Computed values

C on Si's site near the interface of nitrided SiO2 on the polar faces of 4H-SiC, 0.7 Å into the 4H-SiC from interface 1, the Si face, (0001), of 4H-SiC against nitrided SiO2, at a site bonded to 3 C + 1 N / HSE06 (remark: one site in one model; this method missed its lab check) / isotropic C-13 hyperfine coupling of the atom with the most spin (charge state +1): 101.1 MHz
carbon interstitial (C_i) in the vicinity of the Al2O3–4H-SiC(0001) interface, 3.6 Å into the 4H-SiC from interface 2, the C face, (000-1), of 4H-SiC against Al2O3, bonded to 1 C + 3 Si at charge +2, bonded to 1 C + 3 Si at charge -2 / HSE06 (remark: one site in one model; this method missed its lab check) / isotropic C-13 hyperfine coupling of the atom with the most spin (charge state -1): 78.3 MHz